Calculated properties

| Formula | Theory | Remark | Adsorption energy at the step's foot, from the free atom (negative if bound) [eV] |
|---|---|---|---|
| single bismuth adatom at the B-type step edge, with its triangular microfacet, on copper (111) | RPBE | the same calculation in r2SCAN+rVV10 missed its lab check on metal adatoms | -2.966 |
| a single Au adatom at a B step (with a triangular microfacet) of Rh(111) | RPBE | the same calculation in r2SCAN+rVV10 missed its lab check on metal adatoms | -2.853 |
| single iron adatom at an A-type step, with its square microfacet, on Ni(111) | r²SCAN+rVV10 | this method missed its lab check on metal adatoms | -4.876 |
| single rhodium adatom at an A-type step, with its square microfacet, on Hf(0001) | GGA-PBEsol | the same calculation in r2SCAN+rVV10 missed its lab check on metal adatoms | -8.325 |
| a single Co adatom at a close-packed step of Nb(110) | r²SCAN+rVV10 | this method missed its lab check on metal adatoms; functionals disagree on its spin; the slab's magnetism may be an artefact | -4.696 |